r²SCAN gives trigonal InZnAgF6 in P-31c, #163 a number of 5p electrons per indium atom in filled states of 0.5, a normalized first moment of the occupied In 5p projected density of states about the VBM of -5.08 eV, a number of 2p electrons per fluorine atom in filled states of 5.6 and a normalized first moment of the occupied F 2p projected density of states about the VBM of -4.20 eV. r²SCAN predicts that Mn2TiAl in P4/mmm has an average Bader charge of Mn of -0.65 e, an average Bader charge of Ti of 1.06 e and an average Bader charge of Al of 0.23 e. HSE gives cubic Nb4ZnTe8 in F-43m, #216 a calculated bandgap energy of 0.52 eV. HSE gives orthorhombic LiK3Si4 in Pnma, #62 a calculated direct band gap of 2.14 eV and a calculated electronic band gap E_g with SOC included of 2.14 eV. HSE predicts that AgGaGeO4 in I-4 has a calculated bandgap energy of 2.92 eV. HSE predicts that C6H5Cl2NO in P21/c has a calculated bandgap energy of 3.07 eV. r²SCAN gives tetragonal NiTbBC in P4/nmm, #129 a formation energy of -0.61 eV/atom. HSE gives Han blue (CuBaSi4O10) a calculated direct band gap of 5.36 eV.